HfSr4N4 (P-1) | r2SCAN, averaged at 300 K, over all directions | mean hole effective mass mh*: 1.96 mₑ